First-principles data

According to r2SCAN, monoclinic Sc3 Se1 Te1 [#11] has an elastic constant (C46) of -1.7 GPa. According to r2SCAN+rVV10, Sn4TeSe2S [P2/m] has an elastic constant (C11) of 92.6 GPa, an elastic constant (C12) of 25.7 GPa, an elastic constant (C13) of 41.4 GPa, an elastic constant (C22) of 94.8 GPa, an elastic constant (C23) of 42.3 GPa and an elastic constant (C33) of 77.9 GPa. According to r2SCAN, TmNi3Ga2 [P6/mmm] has an elastic constant (C11) of 229 GPa, an elastic constant (C12) of 88.9 GPa, an elastic constant (C13) of 97.1 GPa, an elastic constant (C33) of 279 GPa and an elastic constant (C44) of 66.4 GPa. At the r2SCAN level, monoclinic As1 P2 S1 Sc4 [#10] shows an elastic constant (C46) of 16.8 GPa.